{"compound": "trigonal La2RhPtP2", "space_group": "P3m1", "system": "neutral Rh_P defect (next to 3 Rh), supercell size: 54 atoms", "method": "PBEsol", "density of states within about 0.4 eV of the Fermi level [states/eV per atom]": 0.500}
{"compound": "hexagonal Mg4Zn3", "space_group": "P6/mmm", "system": "Cd_Mg defect (14-fold site), 1 out of 24", "method": "HSE06", "remark": "doubtful: it includes the strain energy of another functional's geometry", "substitution energy [eV]": 0.03}
{"compound": "hexagonal MnSe", "space_group": "P6_3/mmc", "system": "(11-20)-oriented surface, 9.4 Å thin film", "method": "r²SCAN", "remark": "not the ground state; doubtful: it includes the strain energy of another functional's geometry", "surface energy [J/m2]": 0.60}
{"compound": "MnCo4Ni4", "space_group": "I4/mmm", "system": "(100) surface, 11.1 Å film", "method": "MEAM (force field)", "surface energy [J/m2]": 1.94}
{"compound": "Sc4Rh2AuCu", "space_group": "R-3m", "system": "(10-10) surface, 5.3 Å film", "method": "PBEsol", "work function [eV]": 3.45}
{"compound": "orthorhombic Mg2Cd3SSe4", "space_group": "Imm2", "system": "neutral V_Se defect (next to 3 Cd and 1 Mg), supercell size: 30 atoms", "method": "HSE06", "calculated widest gap near the Fermi level [eV]": 2.403, "calculated gap between filled and empty levels [eV]": 2.403}
{"compound": "L21 Co2FeAl", "system": "Zn_Co defect, 1 out of 16", "method": "HSE06", "density of states within about 0.4 eV of the Fermi level [states/eV per atom]": 0.211, "spin polarisation near the Fermi level [%]": 26.79, "largest spin moment on one atom [μB]": 3.238}
{"compound": "RuRh2Pt6", "space_group": "C2/m", "system": "neutral Ru vacancy, 36-atom cell", "method": "r2SCAN+D3(BJ)-ATM+SOC", "density of states within about 0.4 eV of the Fermi level [states/eV per atom]": 1.342}
{"compound": "cubic Ba2TbSbO6", "space_group": "Fm-3m", "system": "(110)-oriented surface, 8.9 Å thin film", "method": "PBEsol", "mean distance to the nearest neighbour [Å]": 2.141, "distance between the film's outermost nuclei [Å]": 8.390, "shortest distance between two atoms [Å]": 1.918}
{"compound": "ZrNiB4", "space_group": "Cmmm", "method": "PBEsol", "remark": "without LO-TO splitting", "highest zone-center phonon [cm-1]": 997}
{"compound": "tetragonal SnZnHg2S4", "space_group": "P-42m", "method": "LDA", "remark": "doubtful: the gap is so narrow that the bands may be crossed or inverted", "calculated band gap [eV]": 0.13}
{"compound": "monoclinic SnTaO3", "space_group": "C2", "system": "Ga_Sn defect (site 2 of 2), 1 out of 6", "method": "r²SCAN", "remark": "doubtful: the moment doesn't fit the electron count, so bands are partly filled on this k-mesh", "net spin moment of the cell [μB]": 0.778, "largest spin moment on one atom [μB]": 0.034}
{"compound": "monoclinic SnPt4S10", "space_group": "C2/m", "system": "neutral V_S defect (site 4 of 5), supercell size: 30 atoms", "method": "TASK", "calculated widest gap near the Fermi level [eV]": 0.731, "calculated gap between filled and empty levels [eV]": 0.731}
{"compound": "tetragonal Au3Ag2", "space_group": "I4/mmm", "system": "neutral Ag_i defect, Ag-rich limit, 25-atom supercell", "method": "LDA", "remark": "doubtful: it includes the strain energy of another functional's geometry", "formation energy [eV]": 2.34}
{"compound": "Be2Ge2PSb3", "space_group": "C2", "method": "r²SCAN", "remark": "doubtful: the gap is so narrow that the bands may be inverted", "electron effective mass [m_e]": 0.28}
{"compound": "hexagonal Y2NiAs2", "space_group": "P6_3/mmc", "system": "(11-20)-oriented surface, 4.0 Å thin film", "method": "HSE03", "ionization potential [eV]": 4.40}
{"compound": "tetragonal Ca2Ag5Zn2", "space_group": "P4/mmm", "method": "r²SCAN", "density of states within about 0.4 eV of the Fermi level [states/eV per atom]": 0.367}
{"compound": "trigonal CuSnSb", "space_group": "P3m1", "method": "rVV10", "bulk modulus [GPa]": 26}
{"compound": "tetragonal Zr2Si", "space_group": "I4/mcm", "system": "Pb_Si defect, 1 out of 8", "method": "optB88-vdW", "density of states within about 0.4 eV of the Fermi level [states/eV per atom]": 0.625}
{"compound": "orthorhombic RbLi2F3", "space_group": "Immm", "system": "(100)-oriented surface, 5.8 Å thin film", "method": "r2SCAN+SOC", "surface energy [J/m2]": 0.48}
{"compound": "tetragonal Sr5Ca", "space_group": "P4/mmm", "method": "vdW-DF2", "density of states within about 0.2 eV of the Fermi level [states/eV per atom]": 1.260}
{"compound": "orthorhombic LaPdSn", "space_group": "Pnma", "system": "(001)-oriented surface, 4.0 Å thin film", "method": "r²SCAN", "surface energy [J/m2]": 1.09}
{"compound": "tetragonal TaNb2", "space_group": "I4/mmm", "system": "(001)-oriented surface, 19.7 Å thin film", "method": "r²SCAN", "mean distance to the nearest neighbour [Å]": 2.823, "distance between the film's outermost nuclei [Å]": 17.87, "shortest distance between two atoms [Å]": 2.758}
{"compound": "rhombohedral Ti2AlC", "space_group": "R-3m", "system": "neutral V_Al defect, supercell size: 28 atoms", "method": "HSE06", "density of states within about 0.4 eV of the Fermi level [states/eV per atom]": 0.338}